Simulation summary

| compound | space group | system | theory | remark | result | measured |
|---|---|---|---|---|---|---|
| CsLiI2 | P4/nmm | - | DFT-HSE06 | - | a-axis lattice constant 5.621 Å; unit-cell parameter c 10.74 Å; crystal density 3.854 g/cm3; average distance from each atom to its closest neighbor 3.071 Å | - |
| chalcopyrite ZnSiN2 | - | - | DD-r²SCANH | - | computed band gap E_g 5.24 eV | - |
| FrRbSeS3 | Cm | - | SG4 | doubtful: the cell and its end members may not have kept one structure | enthalpy of mixing ΔH_mix from the C2/m end members FrRbSe4 and FrRbS4 13.03 meV atom⁻¹ | - |
| Ti3Te | Pm-3m | - | DFT-PBEsol | - | electronic density of states near the Fermi level (within about 0.2 eV) 1.317 states/eV per atom; ⟨v_F⟩ 2.604 10⁵ m/s; Drude plasma energy ħω_p averaged over directions 4.314 eV; direction-averaged ρλ 8.648 10⁻¹⁶ Ω m²; energy per atom referenced to the Pm-3n structure 65.60 meV atom⁻¹ | - |
| SrCaCo4Ge4 | Cmmm | - | DFT-r2SCAN | without LO-TO splitting | maximum zone-center phonon frequency (no LO-TO splitting) 300 cm-1 | - |
| Ca2Zn2SiAs | P-6m2 | - | DFT-HSE06 | - | average volume per atom 21.8 Å³/atom | - |
| CuBO2 | I-42d | - | DFT-PBEsol | - | ΔH_f -1.51 eV/atom | - |
| Ta2NbNi | P4/mmm | - | MACE-MPA-0 (machine-learned potential) | - | C44 34.95 GPa; Poisson's ratio ν_H in the Hill approximation 0.398; polycrystalline longitudinal sound velocity 4.452 km/s; transverse sound velocity v_t of the polycrystalline aggregate 1.836 km/s; Debye temperature from elastic constants 243.3 K | - |
| BeZn3Se4 | Pm | (010) plane strained biaxially by +0.8% | DFT-r2SCAN | - | lowest optical-branch frequency at the BZ center (negative for an imaginary mode) 58.78 cm-1; direction-averaged optical dielectric constant 6.115; directionally averaged long-wavelength refractive index 2.473 | - |
| Ba2AgAs | Fm-3m | - | PET-MAD-S 1.6 (machine-learned potential) | - | ΔH_f -0.89 eV/atom | - |
| Cd5Hg2S6Se | Imm2 | - | DFT-HSE06 | - | a-axis lattice constant 4.196 Å; lattice constant b 4.196 Å; unit-cell parameter c 41.51 Å; crystal density 5.610 g/cm3; average distance from each atom to its closest neighbor 2.562 Å; shortest Se nearest-neighbour distance 2.640 Å | - |
| rocksalt NaBr | - | under 1.5 GPa pressure | HSE06@PBE | - | computed direct band gap 5.525 eV | NaBr (NaCl structure, Fm-3m) at ambient pressure: band gap 7.5 eV |